Calculated properties

trigonal MoSe3Y (space group P3m1, trigonal) by PBE+D3(BJ) → density of states within about 0.2 eV of the Fermi level 0.482 states/eV per atom, spin polarisation near the Fermi level 1.96 %, largest spin moment on one atom 1.049 μB
orthorhombic Si4TiW (space group Amm2, orthorhombic), (001) biaxial strain, ε = -2.4% by DFT (PBE) → density of states within about 0.2 eV of the Fermi level 0.610 states/eV per atom, mean in-plane stress, positive in tension -5.690 GPa
cubic SbTe (space group Fm-3m, cubic), relaxed from the rocksalt structure by MS2 → density of states within about 0.2 eV of the Fermi level 0.643 states/eV per atom
half-Heusler MnPtSb by DFT (PBEsol) → density of states within about 0.2 eV of the Fermi level 0.266 states/eV per atom, mean Fermi velocity 7.713 10⁵ m/s, spin polarisation near the Fermi level 83.96 %, shear modulus (Hill average) 31.62 GPa, Young's modulus (Hill average) 87.77 GPa, elastic constant C11 158.1 GPa
tetragonal Ge2SrZn2 (space group I4/mmm, tetragonal) by WC → density of states within about 0.2 eV of the Fermi level 0.232 states/eV per atom
CuPt-ordered GaAs0.5Sb0.5 (space group R3m, rhombohedral), +1.5% [0001] uniaxial strain by LAK → density of states within about 0.2 eV of the Fermi level 0.006 states/eV per atom
RuNi (space group Cmmm) by WC → density of states within about 0.2 eV of the Fermi level 1.843 states/eV per atom, mean Fermi velocity 2.763 10⁵ m/s, largest spin moment on one atom 0.000 μB
Ru3Co (space group Pmm2) by DFT (PBEsol) → density of states within about 0.2 eV of the Fermi level 1.023 states/eV per atom, mean Fermi velocity 3.796 10⁵ m/s, spin polarisation near the Fermi level 2.40 %, largest spin moment on one atom 0.376 μB, Drude plasma energy (mean over directions) 6.328 eV, resistivity times mean free path, ρλ (mean over directions) 5.773 10⁻¹⁶ Ω m²
tetragonal CGeSi2 (space group P-4m2, tetragonal), (001) biaxial strain, ε = +1% by WC → density of states within about 0.2 eV of the Fermi level 0.173 states/eV per atom
orthorhombic Mn2S3Zn (space group Immm, orthorhombic), +4.5% [001] uniaxial strain by DFT (PBEsol) (remark: not the ground state) → density of states within about 0.2 eV of the Fermi level 0.534 states/eV per atom, spin polarisation near the Fermi level -15.97 %, largest spin moment on one atom 3.834 μB, energy relative to the unstrained cell 9.845 meV/atom, uniaxial stress, positive in tension 4.506 GPa
Ge2Sn (space group I4/mmm) by DFT-LDA → density of states within about 0.2 eV of the Fermi level 0.539 states/eV per atom
orthorhombic Ag3Co (space group Imm2, orthorhombic), in the Ru3Co lattice by WC → density of states within about 0.2 eV of the Fermi level 0.830 states/eV per atom, mean Fermi velocity 2.914 10⁵ m/s, spin polarisation near the Fermi level -65.11 %, largest spin moment on one atom 1.422 μB
hexagonal LuNi5 (space group P6/mmm, hexagonal) by DFT (PBE) → density of states within about 0.2 eV of the Fermi level 1.023 states/eV per atom, spin polarisation near the Fermi level -33.19 %, largest spin moment on one atom 0.372 μB
monoclinic Ag5NiSn2 (space group Pm, monoclinic), (100) biaxial strain, ε = +1% by rSCAN → density of states within about 0.2 eV of the Fermi level 0.363 states/eV per atom
LaPd2Ga3 (space group P6/mmm), +2.4% biaxial strain in the (10-10) plane by DFT (PBE) → density of states within about 0.2 eV of the Fermi level 0.407 states/eV per atom, energy relative to the unstrained cell 11.63 meV/atom, mean in-plane stress, positive in tension 3.974 GPa
monoclinic Al4CaGe4Lu (space group P2/m, monoclinic) by PW91 → density of states within about 0.2 eV of the Fermi level 0.203 states/eV per atom